{"compound": "CuZnSeBr", "space_group": "R3m, No. 160", "method": "rev-vdW-DF2", "volume per atom [Å3/atom]": 23}
{"compound": "Mg3B4O", "space_group": "P-3m1, No. 164", "method": "r²SCAN", "calculated band gap [eV]": 0.0}
{"compound": "La3YIn4Bi4Sb4", "space_group": "Pm, No. 6", "method": "r²SCAN+rVV10", "formation energy [eV/atom]": -0.7}
{"compound": "YTiRuO6", "space_group": "C2/m, No. 12", "method": "HSE", "formation energy [eV/atom]": -2.5}
{"compound": "AgCu2Sc3Se6", "space_group": "P31m, No. 157", "system": "temperature: 300", "method": "r²SCAN", "lattice contribution to the thermal conductivity at room temperature, maximized over direction (Boltzmann equation, r2SCAN functional) [W/m-K]": 0.95, "κ_L (avg., isotopically pure, 300 K, r2SCAN-BTE) [W/m-K]": 0.87, "fractional four-phonon contribution to the inverse lifetime of heat-carrying phonons at room temperature from Boltzmann transport theory at the r2SCAN level [%]": 14.0, "mean free path above which phonons carry half of the heat at room temperature (Boltzmann transport, r²SCAN) [nm]": 22.2, "aa component of the lattice thermal conductivity tensor at room temperature (BTE with r2SCAN force constants) [W/m-K]": 0.95, "lattice contribution to the thermal conductivity along b at room temperature (Boltzmann transport, r2SCAN meta-GGA) [W/m-K]": 0.95}
{"compound": "cubic Laves phase LaMg2", "system": "spin-orbit: if heavy", "method": "r²SCAN", "α²F-weighted log-average phonon energy from r2SCAN, including any correction for SOC [meV]": 8.6, "intrinsic London penetration depth from r²SCAN, with any correction for spin-orbit coupling [nm]": 72, "ξ_0 (clean limit, r2SCAN + any SOC correction) [nm]": 345, "r2SCAN pairing gap variation over the Fermi surface, with spin-orbit correction if any [%]": 30, "λ × mean-squared phonon energy from r2SCAN (SOC correction included, if any) [meV²]": 81, "pair-breaking current density in the absence of defects [MA/cm²]": 6}
{"compound": "GdLuO3", "space_group": "R3c, No. 161", "system": "temperature: 300", "method": "Boltzmann equation in r²SCAN", "average relative linewidth ⟨Γ/ω⟩ at room temperature from the r2SCAN phonon Boltzmann equation [%]": 1.97, "proportion of κ_L due to wave-like phonon tunnelling at room temperature (Boltzmann equation, r2SCAN) [%]": 2.58}
{"compound": "HfNbONS2", "space_group": "P21, No. 4", "method": "G0W0 with spin-orbit coupling", "calculated band gap [eV]": 2.4}
{"compound": "lithium iodide (LiI)", "space_group": "I4/mmm, No. 139", "method": "r²SCAN+D4", "static dielectric constant κ": 16, "measured": "LiI (Fm-3m): static permittivity = 16.904 (300 K)"}
{"compound": "RaBeSiS4", "space_group": "I222", "method": "r²SCAN", "58.4 nm reflectivity calculated with time-dependent DFT [%]": 13.4, "30.4 nm reflectivity calculated with time-dependent DFT [%]": 0.24, "inverse absorption coefficient α⁻¹ at 58.4 nm from time-dependent density functional theory [nm]": 12.0, "inverse absorption coefficient α⁻¹ at 30.4 nm from time-dependent density functional theory [nm]": 204.0, "attenuation length at λ = 30.4 nm normalized to its value at λ = 58.4 nm": 17.0}
{"compound": "Y3C2S", "space_group": "P63/mmc, No. 194", "method": "GGA-PBEsol", "calculated band gap [eV]": 0.0}
{"compound": "HgBeTe2(0 1 0)", "space_group": "Pna21, No. 33", "method": "r²SCAN+rVV10", "γ_surf [J m-2]": 0.3}
{"compound": "Cu2AlO2", "space_group": "P-3m1, No. 164", "method": "r²SCAN", "magnetic moment [μB per atom]": 0.0}
{"compound": "BeZnP4", "space_group": "P41", "method": "r²SCANh", "volume per atom [Å3/atom]": 18}
{"compound": "Y2W3O12", "space_group": "C2/c", "system": "temperature: 300", "method": "r²SCAN", "κ_lat along the highest-conductivity axis (T = 300 K, r²SCAN) [W/m-K]": 2.08, "κ_L (avg., isotopically pure, 300 K, r2SCAN-BTE) [W/m-K]": 1.84, "fractional four-phonon contribution to the inverse lifetime of heat-carrying phonons at room temperature from Boltzmann transport theory at the r2SCAN level [%]": 7.0, "mean free path above which phonons carry half of the heat at room temperature (Boltzmann transport, r²SCAN) [nm]": 12.5, "lattice contribution to the thermal conductivity along b at room temperature (Boltzmann transport, r2SCAN meta-GGA) [W/m-K]": 1.81, "κ_ph ∥ c (300 K, BTE, r2SCAN) [W/m-K]": 1.84}
{"compound": "osmium tetraboride (OsB4)", "space_group": "P42/nmc, No. 137", "method": "HSE", "formation energy [eV/atom]": -0.1}